Calculated properties

Ru(0001), with a quarter layer of O in hcp hollows (2×2), Cl atom (bonded to 3 Ru of the surface) of reacted SOCl2 (split into OS (on Ru) and 2 × Cl (on Ru)), coverage 0.99 per nm² / r²SCAN+rVV10 (remark: other products may be lower) / minimum adsorbate–substrate bond length d(Cl–Ru): 2.45 Å / longest adsorbate–surface Cl–Ru bond: 2.51 Å / Δz above the uppermost heavy atom of the adsorbate-free surface: 0.8 Å